r²SCAN run on m-HfO2, H_{i}, net charge +1 e (remark: such values missed their lab check) finished: initial-state ΔBE(O 1s) vs. defect-free crystal (single atom at r = 2.9 Å from defect center) = 0.19 eV, initial-state ΔBE(O 1s) vs. defect-free crystal (single atom at r = 3.1 Å from defect center) = 0.15 eV, initial-state ΔBE(O 1s) vs. defect-free crystal (single atom at r = 3.7 Å from defect center) = 0.33 eV, initial-state ΔBE(O 1s) vs. defect-free crystal (single atom at r = 4.2 Å from defect center) = 0.34 eV, initial-state ΔBE(O 1s) vs. defect-free crystal (single atom at r = 4.6 Å from defect center) = 0.35 eV
r²SCAN run on monoclinic ZrO2 (P21/c), interstitial N, charge +3 (remark: such values missed their lab check) finished: initial-state O 1s BE shift vs. pristine bulk (one atom at 1.3 Å from the defect center, lower-valued of 2 distinct environments there) = 4.71 eV, O 1s BE shift vs. defect-free bulk in the initial-state approximation (single atom 1.3 Å from the defect centre, higher-valued of 2 environments at this distance) = 5.00 eV, initial-state ΔBE(O 1s) vs. defect-free crystal (single atom at r = 2.4 Å from defect center) = 0.49 eV, initial-state O 1s BE shift vs. pristine bulk (one atom at 2.5 Å from the defect center, lower-valued of 2 distinct environments there) = 0.39 eV, O 1s BE shift vs. defect-free bulk in the initial-state approximation (single atom 2.5 Å from the defect centre, higher-valued of 2 environments at this distance) = 0.53 eV, initial-state ΔBE(O 1s) vs. defect-free crystal (single atom at r = 2.7 Å from defect center) = 0.62 eV
r²SCAN run on ordered Hf0.5Zr0.5O2 (Pc), (Al_{Hf}–H_{i}) defect complex, polar orthorhombic phase, alternating Hf/Zr (001) layers, charge state 0 (remark: such values missed their lab check) finished: initial-state ΔBE(O 1s) vs. defect-free crystal (single atom at r = 1.1 Å from defect center) = 1.09 eV, initial-state ΔBE(O 1s) vs. defect-free crystal (single atom at r = 2.0 Å from defect center) = -0.26 eV, initial-state ΔBE(O 1s) vs. defect-free crystal (single atom at r = 2.2 Å from defect center) = -0.42 eV, initial-state O 1s BE shift vs. pristine bulk (one atom at 2.4 Å from the defect center, lower-valued of 2 distinct environments there) = -0.31 eV, O 1s BE shift vs. defect-free bulk in the initial-state approximation (single atom 2.4 Å from the defect centre, higher-valued of 2 environments at this distance) = -0.20 eV, initial-state ΔBE(O 1s) vs. defect-free crystal (single atom at r = 2.5 Å from defect center) = -0.19 eV
r²SCAN run on α-quartz SiO2 (P3221), C on O's site next to C on O's site, charge 0 (remark: such values missed their lab check) finished: initial-state O 1s core-level binding-energy shift relative to the perfect crystal, averaged over 2 atoms 3.7 Å from the defect center = 0.01 eV, initial-state ΔBE(O 1s) vs. defect-free crystal (single atom at r = 4.0 Å from defect center) = 0.07 eV, initial-state ΔBE(O 1s) vs. defect-free crystal (single atom at r = 4.3 Å from defect center) = 0.14 eV
r²SCAN run on beta-Ga2O3 (C2/m), (N_{O}–Sn_{Ga}) defect complex, charge 0, O position with CN 4 and d(O–Ga) = 1.87–2.07 Å, plus Ga position with CN 6 and d(Ga–O) = 1.94–2.07 Å (remark: such values missed their lab check) finished: initial-state O 1s BE shift vs. pristine bulk (one atom at 2.2 Å from the defect center, lower-valued of 2 distinct environments there) = -0.02 eV, O 1s BE shift vs. defect-free bulk in the initial-state approximation (single atom 2.2 Å from the defect centre, higher-valued of 2 environments at this distance) = 0.10 eV, initial-state ΔBE(O 1s) vs. defect-free crystal (single atom at r = 2.4 Å from defect center) = 0.26 eV, initial-state ΔBE(O 1s) vs. defect-free crystal (single atom at r = 2.5 Å from defect center) = 0.27 eV, O 1s XPS BE shift vs. pristine bulk in the initial-state approximation (single atom 3.1 Å from the defect centre, 4th highest in value of 4 environments at this distance) = -0.32 eV, initial-state chemical shift of the oxygen 1s binding energy with respect to the defect-free host, averaged over 2 atoms 3.1 Å from the defect centre (3rd of 4 environments at that distance in descending order of value) = -0.09 eV
r²SCAN run on InGaZnO4 (P2/m), (Al_{Ga}–Si_{Ga}) defect complex, host with row-type Ga–Zn order, defect in charge state q = +1 (remark: such values missed their lab check) finished: initial-state ΔBE(O 1s) vs. defect-free crystal (single atom at r = 1.3 Å from defect center) = 0.45 eV, initial-state ΔBE(O 1s) vs. defect-free crystal (single atom at r = 1.5 Å from defect center) = -0.44 eV, initial-state O 1s core-level binding-energy shift relative to the perfect crystal, averaged over 2 atoms 2.5 Å from the defect center = 0.75 eV, initial-state O 1s core-level binding-energy shift relative to the perfect crystal, averaged over 2 atoms 2.6 Å from the defect center = 0.25 eV, initial-state ΔBE(O 1s) vs. defect-free crystal (single atom at r = 3.3 Å from defect center) = 0.70 eV, initial-state ΔBE(O 1s) vs. defect-free crystal (single atom at r = 3.4 Å from defect center) = 0.10 eV